Simulation summary

crystal; case; theory; remark; result
amorphous Al2O3 surface with an OH density of 7.2 nm⁻²; inhibitor layer of butylphosphonic acid (bound by BuPO3H2 + OH* → PC4H10O3* + H2O), lateral cell area: 1.11 nm²; HSE06-D3(BJ)//r2SCAN+rVV10; "r2SCAN+rVV10 missed its lab check on layers' densities and losses; one patch of a glass that a learned potential made; the slab has a lower form"; differential adsorption reaction energy per molecule, 5.4 → 6.3 molecules/nm² (negative = exothermic) 3.95 eV
amorphous SiO2 surface with an OH density of 4.1 nm⁻²; inhibitor layer of benzoic acid (bound by PhCOOH + OH* → C7H5O2* + H2O), lateral cell area: 1.45 nm²; HSE06-D3(BJ)//r2SCAN+rVV10; "r2SCAN+rVV10 missed its lab check on layers' densities and losses; one patch of a glass that a learned potential made; the slab has a lower form"; "differential adsorption reaction energy per molecule, 0 → 0.7 molecules/nm² (negative = exothermic) -0.49 eV; differential adsorption reaction energy per molecule, 0.7 → 1.4 molecules/nm² (negative = exothermic) -0.16 eV; differential adsorption reaction energy per molecule, 1.4 → 2.1 molecules/nm² (negative = exothermic) 0.06 eV; differential adsorption reaction energy per molecule, 2.1 → 2.8 molecules/nm² (negative = exothermic) -0.01 eV; differential adsorption reaction energy per molecule, 2.8 → 3.4 molecules/nm² (negative = exothermic) 0.04 eV; differential adsorption reaction energy per molecule, 3.4 → 4.1 molecules/nm² (negative = exothermic) 0.58 eV"